TASK run on Ba2AlNbO6 (space group Fm-3m) (remark: doubtful) finished: harmonic mean of the directional hole effective masses = 1.276 m0
DFT-PBEsol run on BiLi₂Rb (space group Pmmn) (remark: doubtful: the gap is so narrow that the bands may be inverted) finished: harmonic mean of the directional hole effective masses = 0.148 m0